Calculated properties

gas-phase reaction Ir(allyl)(CO)3 → Ir(CO)3 + allyl | a collision-limit estimate on ωB97M-V//PBE0-D3(BJ) (remark: not checked against measurements) | log10 of an upper bound on the high-pressure rate constant in s⁻¹ at 200 °C: -10.1 | log10 of an upper bound on the high-pressure rate constant in s⁻¹ at 300 °C: -4.8 | log10 of an upper bound on the high-pressure rate constant in s⁻¹ at 400 °C: -1.1